DFT results

When trigonal Cu₂GdO₄Sc [P3̄m1, trigonal] is calculated with hybrid DFT (HSE06), the theoretical minimum direct energy gap is 3.78 eV.

When Tl2CuNiF6 [P4/mmm] is calculated with r2SCAN+U shifted to the HSE06 gap, the theoretical energy difference ΔE (absorption onset minus band gap) is 0.02 eV, the lowest photon energy with direct absorption coefficient α_dir ≥ 10 μm⁻¹ is 3.07 eV, the linear absorption coefficient (direct transitions, 589 nm) is 0.00 per μm and the η_max of an ideal 0.5 μm thick solar cell (direct transitions only) is 16.1 %.

When V3MoS8 [Cm] is calculated with r2SCAN+rVV10, the bulk elastic modulus is 53 GPa.

We ran DFT (r2SCAN) on cubic Hf₃NTi [Pm3̄m, cubic] and found that its hafnium 5d density of states at the Fermi energy per eV per hafnium atom is 0.37, its titanium 3d density of states at the Fermi energy per eV per titanium atom is 0.98 and its nitrogen 2p density of states at the Fermi energy per eV per nitrogen atom is 0.026.

When Ca2Os2Si2C [C2/m] is calculated with DFT (r2SCAN), the N(E_F) including spin-orbit coupling is 0.36 per eV per atom and the spin-orbit-corrected cohesive energy E_coh is 5.80 eV/atom.

When orthorhombic CdLi₂O₁₂P₄ [Pnma, orthorhombic] is calculated with DFT (r2SCAN), the hole mass along the a-axis is 7.3 m₀, the c-axis hole effective mass is 12 m₀ and the hole effective mass along [010] is 14 m₀.

We ran DFT (r2SCAN) on orthorhombic Ga₂La₃Zn₉ [Immm, orthorhombic] and found that its nearest-neighbour spacing d(Zn–Zn) is 2.54 Å, its d_NN(Zn–Ga) is 2.55 Å and its d_NN(La–Zn) is 3.13 Å.

When orthorhombic Cu₂PPt₂ [Ccc2, orthorhombic] is calculated with DFT (r2SCAN), the intraband plasma frequency is 3.37 eV, the root-mean-square Fermi velocity is 4.34 ×10⁵ m/s, the product of resistivity and mean free path is 19.6 ×10⁻¹⁶ Ω m², the lowest plasma frequency ω_p is 2.97 eV, the ω_p,max is 3.62 eV and the product of bulk resistivity and mean free path (ρ_0λ) along the optimal axis is 16.1 ×10⁻¹⁶ Ω m².

We ran DFT (r2SCAN) on La8Zn2Al [C2/m] and found that its absorption cross section per particle volume (C_abs/V) for a small sphere immersed in water, 400 to 700 nm is 15 μm²/μm³ and its absorption cross section per particle volume (C_abs/V) for a small sphere immersed in water, 700 to 1350 nm is 3.7 μm²/μm³.

We ran r2SCAN+rVV10 on monoclinic Br₂IRbZn [P2₁/m, monoclinic] and found that its electric field gradient (EFG) V_zz at rubidium nuclei is 2.27 ×10²¹ V/m², its EFG asymmetry parameter η at the Rb site is 0.21, its Rb quadrupolar coupling magnitude is 7.34 MHz, its highest NQR transition frequency for Rb is 3.70 MHz, its electric field gradient (EFG) V_zz at zinc nuclei is 10.5 ×10²¹ V/m² and its EFG asymmetry parameter η at the Zn site is 0.13.

When monoclinic Rb₃Te₆TlU₂ [C2/m, monoclinic] is calculated with r2SCAN+rVV10, the m*_DOS (electrons) is 12 m₀, the effective density of states in the conduction band at 300 K is 1e+21 per cm³, the ΔE to next CB (same spin) is 0.19 eV, the hole mass is 2.5 m₀, the hole DOS effective mass is 2.7 m₀ and the valence-band effective DOS at 300 K is 1.1e+20 per cm³.

We ran DFT (r2SCAN) on CaBi2O6 [P-31m] and found that its 11 component of the elastic stiffness tensor in Voigt notation is 200 GPa, its 12 component of the elastic stiffness tensor in Voigt notation is 104 GPa, its 13 component of the elastic stiffness tensor in Voigt notation is 53.6 GPa, its 33 component of the elastic stiffness tensor in Voigt notation is 90.7 GPa, its 44 component of the elastic stiffness tensor in Voigt notation is 41.9 GPa and its 15 component of the elastic stiffness tensor in Voigt notation is 7.3 GPa.

When monoclinic Hf₂NiPt [P2₁/m, monoclinic] is calculated with DFT (r2SCAN) (remark: metallic, and in good metals electrons carry most of the heat), the B/G ratio is 3.58, the P-wave velocity V_P is 4.07 km/s, the transverse sound velocity is 1.84 km/s, the average elastic wave velocity v_m is 2.07 km/s, the Θ_D is 238 K and the lower limit of lattice thermal conductivity is 0.64 W/m-K.

When monoclinic At₂ClGd [C2/m, monoclinic] is calculated with r2SCAN+rVV10, the chlorine 3p band centre (filled states only, valence band top at zero) is -3.41 eV.

We ran DFT (r2SCAN) on orthorhombic GaTi₂Zn₃ [Pmm2, orthorhombic] and found that its lightness (L*) is 72, its colour parameter a* is 2, its CIELAB b* is 5 and its chroma C* is 6.

We ran hybrid DFT (HSE06) on trigonal Ca₅O₁₅Ta₄ [P3̄c1, trigonal] and found that its theoretical energy gap is 5.3 eV.